DFT results

1. gas-phase dissociative electron attachment e⁻ + MgEt2 → MgEt + C2H5⁻: CCSD(T)//ωB97X-D3(BJ) (remark: not checked against measurements) thermochemical threshold energy at 0 K 2.62 eV
2. Al monomer on Ir(111): transition-state theory on RPBE with r2SCAN+rVV10's prefactor (remark: the same calculation in r2SCAN+rVV10 missed its lab check on barriers) rate per path of hopping in the easiest direction (25 °C) 7.4e+08 s⁻¹, rate per path of hopping in the easiest direction (100 °C) 4.3e+09 s⁻¹, rate per path of hopping in the easiest direction (250 °C) 3.2e+10 s⁻¹, rate per path of hopping in the easiest direction (400 °C) 9.8e+10 s⁻¹
3. tetragonal (P42/nmc) Hf0.5Zr0.5O2 with Ti on 12.5% of the cation sites, stress-free, one quasi-random Hf14Zr14Ti4O64 cell: r2SCAN+rVV10 (remark: the tetragonal cell is distorted, and is tetragonal only on average) volume per cation site 33.26 Å³
4. antipolar orthorhombic (Pbca) HfO2 with Sm on 6.25% of the cation sites and compensating vacancies on 1.56% of the O sites, stress-free, one quasi-random Hf30Sm2O63 cell: r2SCAN+rVV10 volume per cation site 33.48 Å³
5. amorphous InGaZnO4 of low density (5.24 g/cm³), Zn atom (bonded to 4 O; 2.64 Å from the defect) at interstitial H (charge -1; as H on metal; nearest metals In at 1.8 Å, In at 1.9 Å, Zn at 2.6 Å, Ga at 2.8 Å and In at 3.4 Å): DFT-r2SCAN (remark: not checked against measurements; a learned potential made the glass; usually not the lowest form at this charge; includes a lasting rearrangement of the glass; without the cell's charged background, about 0.2 eV higher per unit of positive charge; with the core hole its sign may differ) initial-state Zn 1s binding-energy shift (relative to its element's mean in the defect-free film) -0.06 eV, initial-state Zn 1s binding-energy shift (relative to the same atom without the defect) 0.09 eV
6. normal spinel MgAl₂O₄, Cu at the Mg position: DD-RSH-CAM distance from the Cu atom to its nearest neighbour, O (charge +3) 1.78 Å, displacement of the Cu atom from the lattice site (charge +3) 1.01 Å, distance from the Cu atom to its nearest neighbour, O (charge +1) 1.86 Å, displacement of the Cu atom from the lattice site (charge +1) 0.03 Å, distance from the Cu atom to its nearest neighbour, O (charge 0) 1.93 Å, displacement of the Cu atom from the lattice site (charge 0) 0.03 Å
7. Si₂H₆ on amorphous Al₂O₃ with 7.2 OH/nm², undissociated, 0.90 molecules/nm²: ωB97M-V//r2SCAN+rVV10 (remark: not checked against measurements; one small patch, and a learned potential made the glass; the surface is metastable, as it has a lower form) adsorption energy (negative if bound) -0.69 eV
8. gaseous VOCl, name: chlorooxovanadium: ωB97M-V without VV10//ωB97X-D3(BJ) (remark: not checked against measurements) mean static electronic polarizability 6.85 Å³